DFT results

With r2SCAN+rVV10, we obtain for C$_{4}$H$_{6}$O$_{4}$Zn (space group P2$_{1}$/c) an E$_{exfol}$ of 10.9 meV/Å^2, an exfoliation energy per atom of 15 meV per atom, a vacuum potential jump across the isolated layer of 0.05 eV and a geometric thickness of one layer (without vdW radii) of 6.36 Å. With r2SCAN+rVV10, we obtain for Ba3Pt2 (space group R-3m) an E$_{exfol}$ of 34.4 meV/Å^2, an exfoliation energy per atom of 122 meV per atom, an exfoliation energy relative to a lower-energy bulk stacking of 35.2 meV/Å^2, a density of states D(E$_{F}$) of the free-standing layer of 0.48 per eV per atom and a monolayer work function of 2.65 eV. With r2SCAN+rVV10, we obtain for InPtBa$_{2}$ (space group Cm) an E$_{exfol}$ of 26.8 meV/Å^2, an exfoliation energy per atom of 130 meV per atom, a density of states D(E$_{F}$) of the free-standing layer of 0.79 per eV per atom, a monolayer work function of 2.41 eV and a net magnetisation M of the isolated layer of 0.58 μB per formula unit. With r2SCAN+rVV10, we obtain for Cr$_{2}$NiTe$_{6}$ (space group P$\bar{3}$1m) an E$_{exfol}$ of 22.9 meV/Å^2, an exfoliation energy per atom of 100 meV per atom, an exfoliation energy E$_{exf}$ with the layer frozen at its bulk geometry of 33.3 meV/Å^2, an exfoliation energy relative to a lower-energy bulk stacking of 24.6 meV/Å^2 and a density of states D(E$_{F}$) of the free-standing layer of 0.25 per eV per atom. With r2SCAN+rVV10, we obtain for ScPSe$_{2}$S$_{2}$ (space group P$\bar{1}$) an E$_{exfol}$ of 16.4 meV/Å^2, an exfoliation energy per atom of 56 meV per atom, a single-layer ionization energy (IE) of 6.24 eV and a 1L electron affinity of 4.52 eV. With r2SCAN+rVV10, we obtain for GaNiCa$_{2}$ (space group R3m) an E$_{exfol}$ of 47.5 meV/Å^2, an exfoliation energy per atom of 175 meV per atom, a density of states D(E$_{F}$) of the free-standing layer of 1.01 per eV per atom, a monolayer work function of 2.90 eV and a geometric thickness of one layer (without vdW radii) of 3.58 Å. Calculations on BeTlSbCl$_{6}$ (space group P3) with r2SCAN+rVV10 yield an E$_{exfol}$ of 25.4 meV/Å^2, an exfoliation energy per atom of 114 meV per atom, an exfoliation energy E$_{exf}$ with the layer frozen at its bulk geometry of 53.4 meV/Å^2 and a vacuum potential jump across the isolated layer of 2.14 eV. With r2SCAN+rVV10, we obtain for SrCaN (space group P21/m) an E$_{exfol}$ of 65.9 meV/Å^2, an exfoliation energy per atom of 260 meV per atom, an exfoliation energy relative to a lower-energy bulk stacking of 66.8 meV/Å^2, a density of states D(E$_{F}$) of the free-standing layer of 0.42 per eV per atom and a monolayer work function of 3.60 eV. Calculations on NpSeBr (space group Pmmn) with r2SCAN+rVV10 yield an E$_{exfol}$ of 15.2 meV/Å^2, an exfoliation energy per atom of 64 meV per atom, a single-layer ionization energy (IE) of 5.19 eV and a 1L electron affinity of 3.99 eV. Calculations on Y$_{2}$GeBr$_{2}$ (space group R$\bar{3}$m) with r2SCAN+rVV10 yield an E$_{exfol}$ of 13.0 meV/Å^2, an exfoliation energy per atom of 38 meV per atom, a single-layer ionization energy (IE) of 4.64 eV and a 1L electron affinity of 4.25 eV. With r2SCAN+rVV10, we obtain for GaGeAsSe (space group P3m1) an E$_{exfol}$ of 15.9 meV/Å^2, an exfoliation energy per atom of 49 meV per atom, an exfoliation energy relative to a lower-energy bulk stacking of 16.6 meV/Å^2 and a vacuum potential jump across the isolated layer of 0.36 eV. Calculations on PdTiSe4 (space group P2/m) with r2SCAN+rVV10 yield an E$_{exfol}$ of 22.2 meV/Å^2, an exfoliation energy per atom of 82 meV per atom, a density of states D(E$_{F}$) of the free-standing layer of 0.24 per eV per atom, a VB–CB overlap (monolayer) of 0.26 eV and a monolayer work function of 5.43 eV. Calculations on VTe$_{2}$ (vanadium(IV) telluride) (space group C2/m) with r2SCAN+rVV10 yield an E$_{exfol}$ of 23.8 meV/Å^2, an exfoliation energy per atom of 96 meV per atom, a density of states D(E$_{F}$) of the free-standing layer of 0.25 per eV per atom, a monolayer work function of 5.10 eV and a net magnetisation M of the isolated layer of 1.32 μB per formula unit. Calculations on Nb2PdSe6 (space group C2/m) with r2SCAN+rVV10 yield an E$_{exfol}$ of 23.0 meV/Å^2, an exfoliation energy per atom of 82 meV per atom, a density of states D(E$_{F}$) of the free-standing layer of 0.17 per eV per atom, a VB–CB overlap (monolayer) of 0.38 eV and a monolayer work function of 5.35 eV. With r2SCAN+rVV10, we obtain for PtNi$_{2}$Te$_{6}$ (space group C2/m) an E$_{exfol}$ of 33.9 meV/Å^2, an exfoliation energy per atom of 150 meV per atom, a monolayer work function of 4.53 eV, a geometric thickness of one layer (without vdW radii) of 2.82 Å and an interlayer distance in the bulk crystal of 5.29 Å. Calculations on CaSr$_{3}$Br$_{8}$ (space group R$\bar{3}$m) with r2SCAN+rVV10 yield an E$_{exfol}$ of 9.9 meV/Å^2, an exfoliation energy per atom of 58 meV per atom, a single-layer ionization energy (IE) of 7.93 eV and a 1L electron affinity of 2.32 eV. Calculations on P (space group R-3m) with r2SCAN+rVV10 yield an E$_{exfol}$ of 12.6 meV/Å^2, an exfoliation energy per atom of 65 meV per atom, an exfoliation energy E$_{exf}$ with the layer frozen at its bulk geometry of 31.2 meV/Å^2 and a single-layer ionization energy (IE) of 6.42 eV. With r2SCAN+rVV10, we obtain for SnCdBr$_{4}$ (space group C2/m) an E$_{exfol}$ of 11.4 meV/Å^2, an exfoliation energy per atom of 57 meV per atom and an exfoliation energy relative to a lower-energy bulk stacking of 11.9 meV/Å^2. Calculations on NpS$_{2}$I$_{2}$ (space group C2/m) with r2SCAN+rVV10 yield an E$_{exfol}$ of 11.4 meV/Å^2, an exfoliation energy per atom of 56 meV per atom and an exfoliation energy relative to a lower-energy bulk stacking of 12.5 meV/Å^2. Calculations on SnPb$_{2}$At$_{6}$ (space group C2/m) with r2SCAN+rVV10 yield an E$_{exfol}$ of 13.6 meV/Å^2, an exfoliation energy per atom of 82 meV per atom and a single-layer ionization energy (IE) of 5.73 eV. Calculations on InRbGe$_{2}$Br$_{8}$ (space group P$\bar{1}$) with r2SCAN+rVV10 yield an E$_{exfol}$ of 13.2 meV/Å^2, an exfoliation energy per atom of 66 meV per atom, a single-layer ionization energy (IE) of 6.39 eV and a 1L electron affinity of 3.52 eV. Calculations on Nb(HPO3)2 (space group P-1) with r2SCAN+rVV10 yield an E$_{exfol}$ of 16.9 meV/Å^2, an exfoliation energy per atom of 37 meV per atom, a single-layer ionization energy (IE) of 3.60 eV and a 1L electron affinity of 2.97 eV. With r2SCAN+rVV10, we obtain for PtSe2 (space group P-3m1) an E$_{exfol}$ of 21.9 meV/Å^2, an exfoliation energy per atom of 88 meV per atom and a single-layer ionization energy (IE) of 5.96 eV. Calculations on ThIBr3 (space group C2/m) with r2SCAN+rVV10 yield an E$_{exfol}$ of 9.1 meV/Å^2, an exfoliation energy per atom of 47 meV per atom and an exfoliation energy relative to a lower-energy bulk stacking of 9.7 meV/Å^2.